Simulation summary

[DFT-r2SCAN] trigonal Al₂N₂TaTi₃ (P3m1): density of states N(E) averaged over approximately E_F ± 0.4 eV = 0.404 states/eV per atom
[rMGGAC] Zr4Ir4Si3Ge (Pm), -4.5% uniaxial strain along [100]: density of states N(E) averaged over approximately E_F ± 0.4 eV = 0.515 states/eV per atom
[DFT-r2SCAN] Co5NiSi6 (C2/m): density of states N(E) averaged over approximately E_F ± 0.4 eV = 0.397 states/eV per atom, spin polarisation near the Fermi level = -36.76 %, maximum spin magnetic moment on a single atom = 0.960 Bohr magnetons
[TM] monoclinic Hg₂S₆SnZn₃ (C2): density of states N(E) averaged over approximately E_F ± 0.4 eV = 0.138 states/eV per atom
[rVV10] trigonal S₆Se₂VW₃ (P3m1), at a pressure of 1 GPa: density of states N(E) averaged over approximately E_F ± 0.4 eV = 0.145 states/eV per atom, spin polarisation near the Fermi level = -27.16 %, maximum spin magnetic moment on a single atom = 0.705 Bohr magnetons
[DFT (LDA)] rhombohedral C₈Ge₇Si (R3m): density of states N(E) averaged over approximately E_F ± 0.4 eV = 0.155 states/eV per atom
[DFT-r2SCAN] tetragonal CFe₇InN (P4/nmm): density of states N(E) averaged over approximately E_F ± 0.4 eV = 0.697 states/eV per atom, spin polarisation near the Fermi level = -60.80 %, maximum spin magnetic moment on a single atom = 3.165 Bohr magnetons
[optB88-vdW] orthorhombic CoHfSi (Pnma), applied [001]–[100] shear of +5.4%: density of states N(E) averaged over approximately E_F ± 0.4 eV = 0.685 states/eV per atom